{"formula": "CrMo₂NbN₄", "sg": "P3m1, no. 156", "case": "point defect Ta_Nb, substituted fraction x = 1/4", "xc": "DFT-PBEsol", "mean density of states in a window of roughly ±0.4 eV centred on EF [states/eV per atom]": 0.504}
{"formula": "Zr3Co2PdAl3", "sg": "P31m", "case": "neutral Pd-on-Al antisite, 27-atom cell", "xc": "v2-sregTM", "mean density of states in a window of roughly ±0.4 eV centred on EF [states/eV per atom]": 0.672}
{"formula": "ordered Ba₀.₅Ca₀.₅O₁₀", "sg": "I4/mmm, no. 139", "xc": "vdW-DF-cx", "mean density of states in a window of roughly ±0.4 eV centred on EF [states/eV per atom]": 0.856}
{"formula": "Cu₂AuPd₂", "sg": "Cmcm, no. 63", "xc": "DFT (LDA)", "mean density of states in a window of roughly ±0.4 eV centred on EF [states/eV per atom]": 0.630}
{"formula": "AlB2-type MgB₂", "sg": "P6/mmm, no. 191", "case": "point defect S_B, substituted fraction x = 1/48", "xc": "BEEF-vdW", "mean density of states in a window of roughly ±0.4 eV centred on EF [states/eV per atom]": 0.208}
{"formula": "CuMgPI", "sg": "Pmm2, no. 25", "case": "point defect Te_P, Te doping level: 12.5%", "xc": "DFT-PBEsol", "mean density of states in a window of roughly ±0.4 eV centred on EF [states/eV per atom]": 0.424}
{"formula": "AlB2-type HfB₂", "sg": "P6/mmm, no. 191", "case": "point defect Cr_Hf, Cr doping level: 12.5%", "xc": "DFT-PBEsol", "mean density of states in a window of roughly ±0.4 eV centred on EF [states/eV per atom]": 0.215}
{"formula": "FeCo5Ga6", "sg": "C2/m", "xc": "SCAN+rVV10", "mean density of states in a window of roughly ±0.4 eV centred on EF [states/eV per atom]": 0.370}
{"formula": "In₂Ag", "sg": "Fm3̄m, no. 225", "case": "point defect In_Ag[0], periodic cell with 24 atoms", "xc": "optB88-vdW", "remark": "doubtful", "mean density of states in a window of roughly ±0.4 eV centred on EF [states/eV per atom]": 0.404}
{"formula": "MgZrPt2", "sg": "Cmcm", "xc": "hybrid DFT (HSE06)", "mean density of states in a window of roughly ±0.4 eV centred on EF [states/eV per atom]": 0.461}
{"formula": "Co₈WNbTa₂", "sg": "P3m1, no. 156", "case": "point defect Cᵢ[0], periodic cell with 36 atoms", "xc": "r²SCAN+rVV10", "mean density of states in a window of roughly ±0.4 eV centred on EF [states/eV per atom]": 1.091, "spin polarization ratio near the Fermi energy [%]": -21.60, "net spin magnetization integrated over the cell [μ_B]": 37.8, "largest local magnetic moment (spin contribution) [μ_B]": 1.821}
{"formula": "Sn₃CuSr₃", "sg": "P1̄, no. 2", "case": "point defect Hᵢ[0], periodic cell with 28 atoms", "xc": "DFT-PBEsol", "mean density of states in a window of roughly ±0.4 eV centred on EF [states/eV per atom]": 0.397}
{"formula": "ScMgSe₂", "sg": "P3̄m1, no. 164", "xc": "rMS-RPBEl", "mean density of states in a window of roughly ±0.4 eV centred on EF [states/eV per atom]": 0.347}
{"formula": "Ag₃Ni₅", "sg": "Fmmm, no. 69", "xc": "DFT-PBEsol", "mean density of states in a window of roughly ±0.4 eV centred on EF [states/eV per atom]": 1.467, "spin polarization ratio near the Fermi energy [%]": -47.94, "largest local magnetic moment (spin contribution) [μ_B]": 0.510}
{"formula": "Rh₃CaO₄", "sg": "Pm3̄n, no. 223", "case": "point defect Ca_Rh[0], periodic cell with 32 atoms", "xc": "DFT-PBEsol", "mean density of states in a window of roughly ±0.4 eV centred on EF [states/eV per atom]": 0.784}
{"formula": "Ti8AlS9", "sg": "R3m", "case": "far pair", "xc": "DFT (LDA)", "mean density of states in a window of roughly ±0.4 eV centred on EF [states/eV per atom]": 0.412}